Calculated properties

Task: estimate the r2SCAN+rVV10 result for NaLiPuBr6 (P-31c).
Answer: net magnetization 0.17 T

Q: What does r2SCAN+U give for monoclinic Li2Ni5O10 (C2/m, #12)?
A: The net magnetization is 0.14 T.

Task: estimate the DFT (r2SCAN) result for tetragonal Ta4Fe3Ru (P4/mmm, #123).
Answer: net magnetization 0.37 T and spin polarization at the Fermi level 50 %

Q: What does DFT (r2SCAN) give for ScCoNiSn (F-43m)?
A: The net magnetization is 0.38 T and the spin polarization at the Fermi level is 48 %.

Task: estimate the r2SCAN+U result for rhombohedral RbNi3(CO3)4 (R32, #155).
Answer: net magnetization 0.27 T and spin polarization at the Fermi level 100 %

Q: What does r2SCAN+U give for orthorhombic CaCrB3O7 (Cmme, #67)?
A: The net magnetization is 0.33 T.

Q: What does DFT (r2SCAN) give for Co3Ga3Ge (R-3m)?
A: The net magnetization is 0.21 T and the spin polarization at the Fermi level is 22 %.

Q: What does DFT (r2SCAN) give for monoclinic La3Ni (P2_1/m, #11)?
A: The net magnetization is 0.030 T and the spin polarization at the Fermi level is 12 %.

Task: estimate the r2SCAN+U result for CuV6O15 (P1).
Answer: net magnetization 0.044 T and spin polarization at the Fermi level 100 %

Task: estimate the DFT (r2SCAN) result for YTi2Co3 (P4/mmm).
Answer: net magnetization 0.28 T and spin polarization at the Fermi level 52 %

Q: What does DFT (r2SCAN) give for cubic Rh2NiGa (Fm-3m, #225)?
A: The net magnetization is 0.47 T and the spin polarization at the Fermi level is -82 %.

Q: What does DFT (r2SCAN) give for orthorhombic Fe3B (Pnma, #62)?
A: The net magnetization is 2.10 T and the spin polarization at the Fermi level is -22 %.
When Fe3B (tetragonal, I-4) is measured, the saturation magnetisation is 1.61 T (298 K).

Q: What does DFT (r2SCAN) give for orthorhombic Ba3Mg (Cmcm, #63)?
A: The net magnetization is 0.012 T and the spin polarization at the Fermi level is -3 %.

Task: estimate the r2SCAN+U result for MnCrVO4 (Imma).
Answer: net magnetization 0.15 T

Q: What does DFT (r2SCAN) give for CaNpF6 (Fm-3m)?
A: The net magnetization is 0.20 T.

Q: What does DFT (r2SCAN) give for triclinic NaGdP2S6 (P-1, #2)?
A: The net magnetization is 0.35 T.

Task: estimate the r2SCAN+U result for rhombohedral ZnNiFe4O8 (R3m, #160).
Answer: net magnetization 1.39 T
In experiments on Ni0.5Zn0.5Fe2O4 (alloy, spinel, Fd-3m), the saturation magnetisation is 0.4946 T (ceramic, at 10 kOe, 1.11% porosity, vibrating sample magnetometer).

Q: What does DFT (r2SCAN) give for monoclinic Tl3Cr2PuS6 (C2/m, #12)?
A: The net magnetization is 0.47 T and the spin polarization at the Fermi level is 100 %.

Task: estimate the DFT (r2SCAN) result for Ba2Sr (Cm).
Answer: net magnetization 0.005 T and spin polarization at the Fermi level -17 %

Task: estimate the DFT (r2SCAN) result for hexagonal HfIrIn (P-62m, #189).
Answer: net magnetization 0.015 T and spin polarization at the Fermi level 40 %

Q: What does DFT (r2SCAN) give for Ta3Fe20B6 (Fm-3m)?
A: The net magnetization is 1.61 T and the spin polarization at the Fermi level is -56 %.

Q: What does DFT (r2SCAN) give for orthorhombic Fe2Ge (Pnma, #62)?
A: The net magnetization is 1.52 T and the spin polarization at the Fermi level is -38 %.

Q: What does DFT (r2SCAN) give for orthorhombic LaHfFe10 (Pmmm, #47)?
A: The net magnetization is 1.57 T and the spin polarization at the Fermi level is -55 %.

Task: estimate the DFT (r2SCAN) result for orthorhombic Ti4Fe3Ni (Pmmm, #47).
Answer: net magnetization 0.16 T and spin polarization at the Fermi level 26 %

Q: What does r2SCAN+rVV10 give for monoclinic Cs2Pd2NpS4 (C2/m, #12)?
A: The net magnetization is 0.15 T and the spin polarization at the Fermi level is 7 %.

Q: What does DFT (r2SCAN) give for rhombohedral Na3Mn3USe8 (R-3m, #166)?
A: The net magnetization is 0.46 T and the spin polarization at the Fermi level is 100 %.

Task: estimate the r2SCAN+U result for BaScPuO6 (P-31c).
Answer: net magnetization 0.078 T

Q: What does DFT (r2SCAN) give for Ti2Co2Ni (Cmcm)?
A: The net magnetization is 0.058 T and the spin polarization at the Fermi level is -42 %.

Task: estimate the r2SCAN+U+rVV10 result for RbSnVCl6 (P312).
Answer: net magnetization 0.084 T

Q: What does DFT (r2SCAN) give for CoRh2Zn (P4/mmm)?
A: The net magnetization is 0.85 T and the spin polarization at the Fermi level is -75 %.

Q: What does DFT (r2SCAN) give for hexagonal TiVGeC (P6_3mc, #186)?
A: The net magnetization is 0.11 T and the spin polarization at the Fermi level is -1 %.

Q: What does DFT (r2SCAN) give for Fe6BP2 (P-62m)?
A: The net magnetization is 1.53 T and the spin polarization at the Fermi level is -58 %.